First-principles data

Formula; Symmetry; Method; Remark; E_f [eV per atom]
ordered Ge₀.₄Sn₀.₆; Imma, no. 74; DFT (PBEsol); -; 0.05
ordered Mg₀.₇₅Zn₀.₂₅O; P3m1, no. 156; DFT (r2SCAN); -; -2.59
Cs2Bi2O5; P1; DFT (PBEsol); -; -1.26
NbPt; P4/mmm; TPSS; -; -0.66
Mg3 S2 Se1; Immm, no. 71; r2SCAN-L; -; -1.52
Al2 Bi2 Ca1; R-3m, no. 166; optB88-vdW; doubtful: it includes the strain energy of another functional's geometry; -0.35
O5 Sc2 Ti1; Cmc2₁, no. 36; hybrid DFT (HSE06); -; -3.45
TiRu3RhAl3; Amm2; MACE-MPA-0 (machine-learned potential); -; -0.84